Computed values

According to mBEEF, rhombohedral tantalum(IV) telluride (TaTe₂) (space group R3m, rhombohedral) has a near-Fermi-level density of states (DOS, window half-width ≈ 0.2 eV) of 0.860 states/eV per atom and a mean Fermi speed of 2.783 10⁵ m/s. According to DFT (r2SCAN), tetragonal HgAl₂Te₄ (space group P4̄2m, tetragonal) has a volumetric mass density of 5.523 g/cm^3, an avg. NN distance rNN of 2.679 angstrom, a lattice constant a of 5.998 angstrom, a unit cell dimension c of 6.392 angstrom and a ⟨d⟩ from the Hg site to its 4 NNs of 2.831 angstrom. When it is measured, a = 6, c = 6.05 Å. When HgAl2Te4 (defect chalcopyrite or defect stannite) is measured, the density is 5.79 g/cm³ (298 K). According to AM05, L12 Fe3Pt (space group Pm-3m) has a net magnetization of 2.0 μ_B/atom. In experiments on it, the saturation moment per atom is 2.24 μB (Cu3Au type, 0 K, ordered state). At the DFT (PBEsol) level, monoclinic Ca₂SeS₂ (space group C2/m, monoclinic) shows a calculated band-gap energy of 0.9 eV. According to r2SCAN+rVV10, SrPtPb3 (space group I4mm) (at 5 GPa) has a near-Fermi-level density of states (DOS, window half-width ≈ 0.2 eV) of 0.301 states/eV per atom. According to r2SCAN+rVV10, tetragonal TiPt₅P (space group P4/mmm, tetragonal) has a near-Fermi-level density of states (DOS, window half-width ≈ 0.2 eV) of 0.549 states/eV per atom. According to SCAN, L12 NbRu₃ (+2% uniaxial strain along [001], other dimensions held) has a calculated band-gap energy of 0.0 eV. When unstrained NbRu3 (phase not stated) is measured, the band gap is 0 eV (a metal, no gap). At the DFT (r2SCAN) level, monoclinic TaNbPt₂ (space group C2/m, monoclinic) shows a lattice constant a of 9.265 angstrom, a length of lattice vector b of 5.577 angstrom, a unit cell dimension c of 6.826 angstrom, a volumetric mass density of 17.01 g/cm^3, an avg. NN distance rNN of 2.782 angstrom and a lattice parameter β (conventional cell) of 132.7 °. At the DFT (PBEsol) level, monoclinic Nb₃VC₂Si₂ (space group Pm, monoclinic) shows a near-Fermi-level density of states (DOS, window half-width ≈ 0.2 eV) of 0.503 states/eV per atom, a VRH shear modulus G of 96.81 GPa, a Hill Young's modulus EH of 249.4 GPa, a VRH Poisson's ratio of 0.288, a polycrystalline longitudinal elastic wave velocity vl of 7.081 km s⁻¹ and a polycrystalline shear wave velocity of 3.864 km s⁻¹. At the hybrid DFT (HSE06) level, Mg3PtAl3Ge2 (space group P-62m) shows a near-Fermi-level density of states (DOS, window half-width ≈ 0.2 eV) of 0.161 states/eV per atom, a VRH shear modulus G of 50.20 GPa, a Hill Young's modulus EH of 126.5 GPa, an elastic constant C11 of 156.2 GPa, an elastic constant C12 of 46.51 GPa and an elastic constant C13 of 59.32 GPa. At the r2SCAN+rVV10 level, monoclinic AuAlS₂ (space group C2/c, monoclinic) shows a calculated band-gap energy of 1.1 eV. According to DFT (r2SCAN), K4AuICl2 (space group P2/m) has a volumetric mass density of 3.194 g/cm^3, an avg. NN distance rNN of 3.232 angstrom, a lattice constant a of 8.021 angstrom, a length of lattice vector b of 4.635 angstrom, a unit cell dimension c of 8.161 angstrom and a lattice parameter β (conventional cell) of 109.2 °. According to r2SCAN+rVV10, Pb2MnO3 (space group Immm) (remark: not the ground state) has a ΔHf of -1.3 eV/atom. According to DD-RSH-CAM, orthorhombic Ga₂AlPSb₂ (space group Imm2, orthorhombic) has a calculated minimum direct band gap of 1.365 eV. According to AM05, L12 FePt₃ (+3% uniaxial strain along [110]) (remark: not the ground state) has a net magnetization of 1.1 μ_B/atom. As measured, unstrained FePt3 (disordered fcc, Fm-3m) has a saturation moment per atom of 1 μB (disordered by cold working, low temperature). At the DFT (LDA) level, orthorhombic Ti₂MoAl₃ (space group Cmmm, orthorhombic) shows a near-Fermi-level density of states (DOS, window half-width ≈ 0.2 eV) of 0.659 states/eV per atom. According to DFT (r2SCAN), tetragonal Li₂ClI (space group I4̄2d, tetragonal) (-3% biaxial strain in the (001) plane) has a lattice constant a of 5.763 angstrom, a unit cell dimension c of 12.30 angstrom, a volumetric mass density of 2.865 g/cm^3, an avg. NN distance rNN of 2.476 angstrom, a shortest Li–neighbor distance in the first coordination shell of 2.386 angstrom and a longest Li bond length in the first coordination shell of 2.386 angstrom. At the MACE-MPA-0 (machine-learned potential) level, tetragonal Ba₄SrO₅ (space group I4/m, tetragonal) shows a VRH shear modulus G of 36.79 GPa, a Hill Young's modulus EH of 93.05 GPa, an elastic constant C11 of 116.4 GPa, an elastic constant C12 of 41.19 GPa, an elastic constant C13 of 39.57 GPa and an elastic constant C33 of 119.7 GPa. According to SCAN+rVV10, orthorhombic PtCu₂Al (space group Pmm2, orthorhombic) has a mean atomic volume of 13 A^3/atom. According to hybrid DFT (HSE06), Pd (space group Fm-3m) (+3.6% uniaxial strain along [110], other dimensions held) has a calculated band-gap energy of 0.0 eV. In the lab, unstrained Pd (Fm-3m) shows a band gap of 0 eV (a metal, no gap). According to r2SCAN+rVV10, Au2CdI4 (space group I-42m) has a ΔHf of -0.4 eV/atom. According to hybrid DFT (HSE06), tetragonal SrMgAgSn₂ (space group I4̄m2, tetragonal) has a mean atomic volume of 27 A^3/atom. At the PET-OMat-S (machine-learned potential) level, trigonal cobalt(II) metaphosphate (CoP₂O₆) (space group P3̄1m, trigonal) (on the lattice of CoAs2O6) shows a minimum optical phonon frequency ω_min at the Γ point (imaginary modes negative) of 116.4 cm-1. At the DFT (PBEsol) level, LaNiSn (space group P63/mmc) shows a near-Fermi-level density of states (DOS, window half-width ≈ 0.2 eV) of 1.083 states/eV per atom.